First-principles data

With r2SCAN, we obtain for Ti₈AlC₄ (I4/m) an energy below which phonons contribute half of the electrical resistivity at 77 K of 24 meV.

With HSE06 + spin-orbit coupling, we obtain for holes in LiN₃ (C2/m) a maximum PF/τ at 300 K of 11 ×10¹⁰ W/(m K² s), a maximum PF/τ at 600 K of 36 ×10¹⁰ W/(m K² s) and a maximum PF/τ at 900 K of 62 ×10¹⁰ W/(m K² s).

With r2SCAN, we obtain for Ca₃RuO₆ (P2₁/c) a mean atomic volume of 12.6 A^3/atom.

With r2SCAN+U, we obtain for the Mo 3d5/2 core level of rutile MoO2 (P42/mnm) a Fermi-level-referenced binding energy (BE) of 229.15 eV.

Calculations on holes in Mg₂TaN₃ (C2/m) with r2SCAN + spin-orbit coupling yield a Seebeck coefficient (1e+18 cm⁻³ doping, 300 K) of 489 μV/K, a Seebeck coefficient (1e+19 cm⁻³ doping, 300 K) of 298 μV/K, a Seebeck coefficient (1e+20 cm⁻³ doping, 300 K) of 155 μV/K and a Seebeck coefficient (1e+21 cm⁻³ doping, 300 K) of 77 μV/K.

With r2SCAN+rVV10, we obtain for ordered Ba₀.₅Ca₀.₅As (P6̄m2) an E_f of -1.30 eV per atom.

Calculations on KGeON (Pca2₁) with HSE06 yield a high-frequency dielectric constant of 3.23, a RI of 1.80, a birefringence δ of 0.117, a reflectance R (hν < Eg) of 0.081 and an optical polarizability of 6.17 Å³ per formula unit.

With r2SCAN + spin-orbit coupling, we obtain for holes in BiCuZrS₄ (Imma) (remark: The undoped crystal's own electrons and holes change the coefficient by 10 μV/K or more up to 10¹⁹ per cm³ at 600 K and up to 10²⁰ at 900 K, and the second set's often at heavier doping and lower temperature too. Those values, of which some even have their sign reversed, hang on the gap, and on giving electrons and holes the same relaxation time. r2SCAN usually makes a gap too narrow. HSE06 gives these bands a gap of 0.87 eV) a maximum PF/τ at 300 K of 7.0 ×10¹⁰ W/(m K² s), a maximum PF/τ at 600 K of 17 ×10¹⁰ W/(m K² s) and a maximum PF/τ at 900 K of 24 ×10¹⁰ W/(m K² s).